First-principles data

Compound, Space group, Functional, Volume [Å³ per atom]
Co2RuNi2Si10, #44, MACE-MPA-0 (machine-learned potential), 13.6
Mg2Zn3CdO6, #8, PBEsol, 12.5